Computed values

crystal, space group, system, functional, remark, result
B2 ZrRu, Pm-3m, -, RPBE, -, D(E) averaged from about 0.2 eV below to about 0.2 eV above EF 0.318 states/eV per atom; ⟨vF⟩ 6.395 10⁵ m/s; direction-averaged Drude plasma frequency 4.532 eV; direction-averaged ρλ 18.12 10⁻¹⁶ Ω m²
zirconium tantalum niobium nitride ZrTaNb2N4, "P4mm, #99", -, DFT-r2SCAN, -, D(E) averaged from about 0.2 eV below to about 0.2 eV above EF 0.405 states/eV per atom
AuY intermetallic, "Pm-3m, #221", with the lattice vectors of MgY, PBE+SOC, -, D(E) averaged from about 0.2 eV below to about 0.2 eV above EF 0.621 states/eV per atom; ⟨vF⟩ 5.493 10⁵ m/s
IrRhAg2, P3m1, -, WC, -, D(E) averaged from about 0.2 eV below to about 0.2 eV above EF 0.892 states/eV per atom; ⟨vF⟩ 3.940 10⁵ m/s
CdZn, Fd-3m, -, DFT-r2SCAN, -, D(E) averaged from about 0.2 eV below to about 0.2 eV above EF 0.330 states/eV per atom; ⟨vF⟩ 16.10 10⁵ m/s; direction-averaged Drude plasma frequency 10.89 eV; direction-averaged ρλ 6.575 10⁻¹⁶ Ω m²
rock-salt LaSe, -, -, LDA (VWN), -, D(E) averaged from about 0.2 eV below to about 0.2 eV above EF 0.609 states/eV per atom; ⟨vF⟩ 6.700 10⁵ m/s
L12 Ag3In, -, (001)-plane biaxial strain: -0.5%, DFT-PBEsol, doubtful, D(E) averaged from about 0.2 eV below to about 0.2 eV above EF 0.295 states/eV per atom
B2 AlRu, "Pm-3m, #221", under +3% shear between [110] and [001], DFT-PBEsol, -, D(E) averaged from about 0.2 eV below to about 0.2 eV above EF 0.777 states/eV per atom; ⟨vF⟩ 5.647 10⁵ m/s; direction-averaged Drude plasma frequency 7.876 eV; direction-averaged ρλ 5.530 10⁻¹⁶ Ω m²; E(ε) − E(0) 5.034 meV per atom; shearing stress 4.099 GPa
SrGa4 intermetallic, "I4/mmm, #139", -, DFT-r2SCAN, -, D(E) averaged from about 0.2 eV below to about 0.2 eV above EF 0.186 states/eV per atom
YRh2Ge2, I4/mmm, -, DFT-r2SCAN, -, D(E) averaged from about 0.2 eV below to about 0.2 eV above EF 0.452 states/eV per atom
zirconium ruthenium nickel silicide ZrRuNiSi2, "I-4m2, #119", -, DFT-PBEsol, -, D(E) averaged from about 0.2 eV below to about 0.2 eV above EF 0.474 states/eV per atom
TiCu intermetallic, "P4/mmm, #123", with the lattice vectors of TiGa, DFT-PBEsol, -, D(E) averaged from about 0.2 eV below to about 0.2 eV above EF 1.366 states/eV per atom; ⟨vF⟩ 3.491 10⁵ m/s; C11 77.59 GPa; C12 93.73 GPa; C13 81.19 GPa; C33 130.0 GPa